We ran r²SCAN+rVV10 on the removal of one surface atom as GaF3(g) on 3/4-ML F-covered GaN(0001) (ML = one F per top Ga) after uptake of 1.9 HF per nm² (1.05 nm² cell) (remark: not checked against measurements; a rebuilt layer, which a real surface needn't reach; an upper bound; the polar slab has an unscreened field) and found that its energy of removal at the most favourable site found, using surface ligands where any are needed is 5.15 eV.
When the removal of one surface atom as NH3(g) on β-Si3N4(0001) with 6.0 OH and 6.0 NH per nm², after adsorbing 4.0 HCl per nm² (1.50 nm² cell) is calculated with RPBE//r²SCAN+rVV10 (remark: not checked against measurements; a rebuilt layer, which a real surface needn't reach; an upper bound; the starting surface has a lower form), the energy of removal at the most favourable site found, using surface ligands where any are needed is 1.25 eV.